Crystal	Symmetry	Case	Functional	Remark	Result	experimental value
added Rh atom in a-SiN:H (H content 20 at.%)	-	most stable site in each amorphous cell, cell-averaged	HSE06 on r²SCAN geometries	not checked against measurements; the glass is a bond-switching model	transition level above valence band (+1/-1) 2.53 eV	-
h-BN	-	S-for-N substitution	HSE06 hybrid DFT	the host's gap may be too narrow; this method missed its lab check	transition level above valence band (+1/0) 4.00 eV; transition level below conduction band (+1/0) 1.52 eV; transition level above valence band (0/-1) 4.40 eV; transition level below conduction band (0/-1) 1.11 eV	BN (cubic, F-43m): defect level below the conduction band = 0.32 eV (single crystal, for S, donor, activation energy)
added Au atom in a-Si:H (H content 10 at.%)	-	most stable site in each amorphous cell, cell-averaged	HSE06 on r²SCAN geometries	not checked against measurements; a learned potential made the glass	transition level above valence band (+1/-1) 0.71 eV	-
HfZrO4	Pc	interstitial N, an ordered alloy, in its lowest form at each charge	r2SCAN meta-GGA	not checked against measurements	transition level above valence band (0/-1) 1.87 eV; pressure coefficient of the transition level's height above the valence band (0/-1) -13 meV/GPa; pressure coefficient of the transition level's depth below the conduction band (0/-1) 26 meV/GPa	-